BiTe (space group #166), wavelength: 633, thickness: 10
functional: r2SCAN, from the optical spectrum
free-carrier plasma frequency ωp: 1.04 eV

Tl13Sb5O2 (space group P-1), wavelength: 633, thickness: 10
functional: r2SCAN+rVV10, from the optical spectrum
free-carrier plasma frequency ωp: 1.44 eV